With transition-state theory on HSE06-D3(BJ)//r2SCAN+rVV10, we obtain for (benzene)(1,3-cyclohexadiene)ruthenium adsorbed on a full inhibitor layer of bis(dimethylamino)dimethylsilane (bound by SiMe2(NMe2)2 + H* → SiC4H12N* + C2H7N; 2.1 per nm²), less one molecule per cell, on amorphous SiO2 with 4.1 OH per nm² (1.45 nm² cell) (remark: not checked against measurements; one patch of a glass that a learned potential made; the reference layer relaxed to a lower form; the slab has a lower form; with estimated vibrations) an Arrhenius activation energy for molecular desorption (250 °C) of 0.79 eV, a lg(k_des/s⁻¹), molecular desorption, T = 150 °C of 8.5, a lg(k_des/s⁻¹), molecular desorption, T = 250 °C of 10.3 and a lg(k_des/s⁻¹), molecular desorption, T = 350 °C of 11.5. Calculations on WF6 adsorbed on bare Mo(110) surface (lateral cell area: 1.12 nm²) with transition-state theory on r2SCAN+rVV10 (remark: the adsorbed molecule has a nearly broken bond) yield an Arrhenius activation energy for molecular desorption (250 °C) of 2.77 eV, a log10 of the pre-exponential for desorption of the adsorbed molecule without reaction, in s⁻¹, at 250 °C of 16.6, a lg(k_des/s⁻¹), molecular desorption, T = 150 °C of -16.5, a lg(k_des/s⁻¹), molecular desorption, T = 250 °C of -10.2, a lg(k_des/s⁻¹), molecular desorption, T = 350 °C of -5.9 and a lg(k_des/s⁻¹), molecular desorption, T = 450 °C of -2.8.